We ran r²SCAN with HSE06 band edges on Pt vacancy in CuPt2S4 (P2/m) (site 1h at 0.5 0.5 0.5) (remark: further charges may be stable) and found that its unpaired electrons (charge 0) is 0.00 and its unpaired electrons (charge -1) is 1.
We ran HSE06 on barium on the scandium site (Ba_Sc) in Sc2BaSi3O10 (P21/m) (remark: further charges may be stable) and found that its transition level above valence band (0/-1) is 0.93 eV and its transition level below conduction band (0/-1) is 5.91 eV.
When the (001) surface of scheelite-type HfSiO4 (I41/a) (ending in 2 O over HfSi, from the bulk band edges) is calculated with r2SCAN, the ionization potential is 8.05 eV.
When a carbon monovacancy (V_C) in dipotassium sodium citrate (P-1) (2i site, fractional coordinates 0.33, 0.95, 0.78, in equilibrium with the competing phases the host would decompose into) is calculated with r²SCAN+rVV10 with HSE06 band edges (remark: further charges may be stable), the formation energy with Fermi level in mid gap is 0.85 eV.
When interstitial Y in Y2Mo3O12 (Pba2) is calculated with r²SCAN with HSE06 band edges (remark: further charges may be stable), the zero phonon line (hole capture at charge +2) is 2.34 eV, the relaxation energy (hole capture at charge +2) is 1.25 eV, the mean phonon energy (hole capture at charge +2) is 74 meV, the classical barrier to nonradiative capture (hole capture at charge +2) is 0.24 eV, the emission peak if radiative (hole capture at charge +2) is 1.09 eV and the emission width at 300 K (hole capture at charge +2) is 0.76 eV.
When La on Sr's site in SrCuScSe2S (Cmcm) (in the growth that favours it most) is calculated with r²SCAN with HSE06 band edges (remark: further charges may be stable), the formation energy with Fermi level at valence band top (charge +1) is -0.72 eV and the formation energy with Fermi level at valence band top (charge 0) is 0.87 eV.
We ran r²SCAN with HSE06 band edges on an oxygen monovacancy (V_O) in monoclinic gallium sesquioxide (most favourable growth environment for this defect, position 4i, (x, y, z) = (0.16, 0, 0.61)) (remark: further charges may be stable) and found that its formation energy with Fermi level in mid gap is 0.06 eV.
We ran r²SCAN+rVV10 with HSE06 band edges on interstitial hydrogen (H_i) in AlSr2GeP (P21/m) (in the growth regime where the defect forms most readily) and found that its formation energy with Fermi level at valence band top (charge +1) is 0.54 eV and its formation energy with Fermi level at valence band top (charge -1) is 1.06 eV.
When a (110) slab of Ga2AgSr5 (I4/mcm) (Sr2Ag2 termination above 2 Sr) is calculated with r2SCAN, the work function is 2.52 eV.
We ran r2SCAN on aluminum interstitial migration in germanium (singly positive) and found that its migration barrier (in all three dimensions) is 1.08 eV.
We ran r2SCAN on hydrogen interstitial migration in boron nitride (P63/mmc) (hexagonal, singly negative) and found that its migration barrier (within the (0 0 1) plane) is 0.35 eV.
When Ni5Hf2P3 (Cmc21) is calculated with r2SCAN, the formation energy is -0.84 eV/atom.
We ran r2SCAN on a (110) slab of MoGdO4Cl (C2/m) (Cl termination above O) and found that its calculated gap at face is 2.82 eV.
When a (101) slab of dibismuth triselenide (P21/m) (Bi2Se3 termination above Bi2Se3) is calculated with r²SCAN+rVV10, the filled surface states above valence top is 0.13 eV and the tensile surface stress averaged over directions is -0.1 N/m.
We ran r2SCAN on the (210) surface of rock-salt NaCl (Fm-3m) (ending in NaCl over NaCl) and found that its surface energy is 0.32 J/m2. In the lab, NaCl (Fm-3m) shows a surface energy of 0.3 J/m² (single crystal).
We ran r2SCAN on a (010) slab of GaCr2V (Ama2) (2 Ga termination above VCr) and found that its work function is 4.55 eV.
We ran r²SCAN with HSE06 band edges on arsenic on the zinc site (As_Zn) in Zn3Cu6As4S12 (R3) (remark: further charges may be stable) and found that its transition level above valence band (+1/-1) is 0.64 eV and its transition level below conduction band (+1/-1) is 0.99 eV.
When a (010) slab of In2Zn4Ca3 (C2/m) (In2Zn4Ca3 termination above In2Zn4Ca3) is calculated with r2SCAN, the surface energy is 0.97 J/m2.
When chromium on the silicon site (Cr_Si) in orthorhombic silicon(IV) selenide is calculated with r²SCAN+rVV10 with HSE06 band edges (remark: further charges may be stable), the transition level above valence band (+1/0) is 0.31 eV, the transition level below conduction band (+1/0) is 2.31 eV, the transition level above valence band (0/-1) is 1.19 eV and the transition level below conduction band (0/-1) is 1.43 eV.
We ran HSE06 on a random alloy of Mg1.857Mn0.143Si (Fm-3m) and found that its calculated band gap is 0.44 eV.
When Hf4C3O (Cmmm) is calculated with r2SCAN, the volume is 12.3 Å³/atom.
When a neutral Co vacancy in La3CoAg2 (Cmmm) (Co-rich) is calculated with r2SCAN (remark: Another defect let the crystal relax to a form that is 34 meV per atom lower, so the crystal is unstable at 0 K, and these numbers are for the undistorted form), the formation energy is -0.36 eV.
We ran r2SCAN on a (101) slab of FeCa4N4 (Ibca) (a half-occupied layer of N termination above CaN, from the bulk band edges) and found that its electron affinity is 2.07 eV.
We ran r²SCAN with HSE06 band edges on niobium on the yttrium site (Nb_Y) in T-yttrium orthoniobate (remark: further charges may be stable) and found that its emission width at 300 K (hole capture at charge +1) is 0.63 eV.
When a neutral germanium monovacancy (V_Ge) in Ge2SeS (R3m) (Wyckoff position 3a at (0, 0, 0), Ge-rich limit) is calculated with r²SCAN+rVV10, the unrelaxed formation energy is 0.63 eV and the change of net moment is 0.0 μB.
When a (110) slab of magnesium monoxide (MgO termination above MgO, from the bulk band edges) is calculated with r2SCAN, the ionization potential is 5.79 eV. In experiments on MgO (Fm-3m), the ionisation energy is 9.1 eV (UPS).
We ran r²SCAN+rVV10 on a random alloy of GaTe1−xSex (x = 0.25) (P63/mmc) and found that its mixing energy is 10.0 meV/atom, its interaction parameter is 0.107 eV per shared site, its density is 5.28 g/cm³ and its volume above Vegard's law is 0.7 %.
We ran HSE06 on the (100) surface of Ba4AgAuO6 (Cmcm) (ending in O over O and 2 Ba, from the bulk band edges) and found that its electron affinity is 0.34 eV.
When the nitrogen-silicon pair (N_O–Si_Al) in theta-aluminum(III) oxide is calculated with PBE0, the transition level above valence band (+2/+1) is 0.87 eV and the transition level above valence band (+1/0) is 2.05 eV.
We ran HSE06 on a (001) slab of Ga2CoSe4 (I-4) (a half-occupied layer of Ga termination above 2 Se, from the bulk band edges) and found that its electron affinity is 3.69 eV.
When AlAuSr2 (R3m) is calculated with r²SCAN+rVV10, the formation energy is -0.48 eV/atom.
When N vacancy in ZnC6H2O4N2·2H2O (P-1) (in equilibrium with the phases into which the crystal would decompose) is calculated with r²SCAN+rVV10 with HSE06 band edges (remark: further charges may be stable), the formation energy with Fermi level in mid gap is 2.02 eV.